| formula | space group | system | theory | remark | result |
|---|---|---|---|---|---|
| elemental tantalum | Im-3m, no. 229 | Co in solid solution | RPBE on r²SCAN geometries | the same calculation in r2SCAN missed its lab check | equilibrium E_a for interstitial diffusion, from the ground-state site 2.43 eV |
| bare (100) face of TiN | - | Cl atom (bonded to Ta) of intact adsorbed TaCl5, θ = 0.86 nm⁻² | RPBE ΔSCF on r²SCAN+rVV10 geometries | its lab check passed, but had no case like this; a charge-transfer final state, so the main line may lie higher | BE(Cl 2p3/2) relative to the Fermi edge with single-line experimental calibration 197.98 eV |
| a-InGaZnO₄ at a low density of 4.75 g/cm³ | - | O atom (bonded to 1 In, 1 Ga and 1 Zn; 2.70 Å from the defect) at an O vacancy holding one H (charge +1; as H on metal; the missing O was bonded to 1 In and 2 Ga; nearest metals In at 2.0 Å, Ga at 2.7 Å, Ga at 2.9 Å, Zn at 3.2 Å and Zn at 3.3 Å) | r2SCAN | such values missed their lab check; a learned potential made the glass; includes a lasting rearrangement of the glass | electric quadrupole coupling constant C_Q of the O-17 nucleus 5.50 MHz; η_Q 0.23 |
| amorphous In2O3 | - | O atom (bonded to 3 In; 3.67 Å from the defect) at an O vacancy holding one H (charge +1; as H on metal; the missing O was bonded to 4 In; nearest metals In at 2.2 Å, In at 2.2 Å, In at 2.4 Å, In at 2.6 Å and In at 3.6 Å) | LAK on r²SCAN geometries | such values missed their lab check; a learned potential made the glass; includes a lasting rearrangement of the glass | electric quadrupole coupling constant C_Q of the O-17 nucleus 4.43 MHz |
| the gas-phase ligand exchange Ga(CH3)3 + AlH3 → GaH(CH3)2 + AlH2(CH3) | - | - | PW6B95-D3(BJ)//ωB97X-D3(BJ) | not checked against measurements | enthalpy of reaction at 298 K -12.8 kJ/mol |
| diamond cubic elemental silicon | - | N at an interstitial site neighboring O at an interstitial site, ground-state structure at each charge state q | HSE06 | - | Ω_rel for q = +1 with E_F at the valence-band maximum 13.3 Å³; Ω_rel for q = +1 with E_F at the conduction-band minimum 10.5 Å³; biaxial strain coefficient of the defect formation energy ((001) plane, tensile positive), lowest value over all orientations, charge state +1, Fermi energy at the valence-band edge -197 meV/%; maximum dE_f/dε over defect orientations for biaxial tensile strain in the (001) plane, q = +1, E_F at the VBM 87 meV/%; strain derivative of the defect formation energy for uniaxial stress along [110] (tensile strain positive), charge state +1, E_F at the VBM, minimum over defect orientations -142 meV/%; max. dE_f/dε over orientations (uniaxial stress ∥ [110], tensile ε > 0, q = +1, E_F = E_VBM) 91 meV/% |
| interstitial H₂ in a-InGaZnO with In:Ga:Zn = 3:1:2 | - | E_F = E_CBM, with respect to H₂(g) | HISS | a learned potential made the glass; not checked against measurements | standard deviation of the formation energy of intact H₂ over void-adjacent sites in charge state 0 0.15 eV |
| amorphous multicomponent oxide with In, Ga and Zn cations in a mole ratio of 4:1:1 | - | O atom (neighbours In at 2.11 Å (which has 6 O), In at 2.23 Å (5 O), In at 2.26 Å (6 O), In at 2.48 Å (6 O); 2.39 Å from the defect) at interstitial H (charge 0; as H on metal; nearest metals In at 2.2 Å, In at 2.6 Å, Ga at 2.6 Å, In at 2.7 Å and In at 3.0 Å) | LAK on r²SCAN geometries | a learned potential made the glass; the structure isn't a minimum in HSE06; this form is never the stable one in HSE06 | spin-up minus spin-down s-electron count in the atomic PAW sphere 0.004 electrons; p-orbital spin population in the atom's PAW sphere 0.143 electrons |
| amorphous In-Ga-Zn oxide (In:Ga:Zn = 5:1:3) | - | O atom (bonded to 4 In; 3.72 Å from the defect) at an O vacancy (charge 0; the missing O was bonded to 2 In, 1 Ga and 1 Zn; nearest metals In at 1.6 Å, In at 2.0 Å, Zn at 2.5 Å, Ga at 2.8 Å and Zn at 3.6 Å) | r2SCAN | such values missed their lab check; a learned potential made the glass; the sign means little, as η is near 1 | electric quadrupole coupling constant C_Q of the O-17 nucleus -2.37 MHz; η_Q 0.96 |
| CH₃C(CH)(CH₃)NH₂* → CH₃C(C)(CH₃)NH₂* + H* on Co(0001) | - | - | rev-vdW-DF2 | not checked against measurements | reaction energy for separately adsorbed reactants and products -0.26 eV |
| wurtzite GaN with Li on 4.17% of the cation sites and Zr on 8.33% of the cation sites | - | stress-free, one quasi-random Ga42Zr4Li2N48 cell, single domain | PBEsol | not checked against measurements | C11 299 GPa; C12 123 GPa; C13 100 GPa; C33 311 GPa; C44 79 GPa |
| sapphire (aluminum(III) oxide) | - | H at an interstitial site neighboring an O interstitial, charge +1, atom: Al with 6 O at 1.76 to 2.29 Å, 2.1 Å from the defect | r²SCAN ΔSCF | such values missed their lab check, which had only other elements | Al 2p core-level binding energy shift from the defect-free crystal 0.71 eV; initial-state term of ΔE_B(Al 2p) (defective minus perfect crystal) 0.73 eV; final-state contribution to the Al 2p core-level shift relative to the perfect crystal -0.02 eV |